First-principles data

compound & space group & case & theory & result \\
\hline
BeTc & Pmma & - & DFT (PBEsol) & net magnetization 0.0 μ_B/atom \\
LiCa2MgN2 & R3m & spin-orbit: if heavy & DFT (r2SCAN) & r2SCAN square-wire resistivity ρ (w = 8 nm, T = 300 K, any SOC correction included) 28.3 μΩ·cm; phonon-limited resistivity–density product at 300 K 25.8 μΩ cm g/cm³ \\
Be2GeS4 & I-4 & - & DD-r2SCANH with spin-orbit coupling & calculated energy gap 3.3 eV \\
AlGaMg$_{2}$O$_{5}$ & Cc & - & DFT (r2SCAN) & mean atomic volume 10 Å^3/atom \\
Au$_{3}$Ag$_{3}$Ge$_{10}$P$_{12}$ & R3m & temperature: 300 & Boltzmann equation in r2SCAN+rVV10 & mean relative phonon linewidth at 300 K (BTE, r2SCAN) 8.37 % \\
NaAuGa2Te4 & I-4 & (102) surface & r2SCAN+rVV10 & surface energy 0.3 J m⁻² \\
K2TeSe2 & Cmc21 & - & r2SCAN+rVV10 & mean atomic volume 31 Å^3/atom \\
AlZrMgB$_{6}$ & Pbam & - & DFT (r2SCAN) & formation energy per atom -0.4 eV per atom \\
Au$_{4}$Pd$_{3}$ & C2/m & - & DFT (r2SCAN) & net magnetization 0.0 μ_B/atom \\
Mg2Al3O6 & I-43m & gap: G0W0 & the Bethe-Salpeter equation (on r2SCAN's bands, from G0W0's gap), with any spin-orbit correction & first bright exciton energy with spin-orbit correction 3.26 eV \\
NbTa$_{2}$B$_{2}$ & Cmmm & - & DFT (r2SCAN) & shear modulus 162 GPa; Young's modulus E 402 GPa \\
Sc4Mg9N3 & R-3m & - & DFT (r2SCAN) & mean atomic volume 19 Å^3/atom \\
Pt$_{3}$SeS$_{2}$ & P4$_{2}$/mmc & - & DFT (r2SCAN) & net magnetization 0.0 μ_B/atom \\
TlCu2TaTe4 & Ama2 & temperature: 600, bands: hse06, doping: 21 & Boltzmann transport with scattering in proportion to the density of states (r2SCAN's bands fitted to HSE06's, with spin-orbit coupling) & Seebeck coefficient at 600 K and an electron concentration of 10²¹ cm⁻³ with a scattering rate proportional to the density of states -28 μV K⁻¹; Seebeck coefficient at 600 K and a hole concentration of 10²¹ cm⁻³ with a scattering rate proportional to the density of states 22 μV K⁻¹ \\
ZnCu$_{2}$SiSe$_{2}$S$_{2}$ & C2 & (100) facet & DFT (r2SCAN) & surface energy 0.4 J m⁻² \\
AlTiBO5 & Pnnm & - & r2SCAN+U & mean atomic volume 10 Å^3/atom \\